DFT results

r²SCAN molecular dynamics predicts that the recoil ejection of SiCl from the surface of Si(111) with one Si-H bond per outermost atom, of which 2.6 per nm² are converted to Si-Cl (recoil: 9.603 eV to whole SiCl, direction: outward normal, Si-Si bonds to surface: 3, depth of group's Si below highest atom: 2.08 Å, cell: 1.15 nm², temperature: 0 K, one trajectory) has a maximum slab-atom displacement d_max as the SiCl clears the surface of 0.31 angstrom.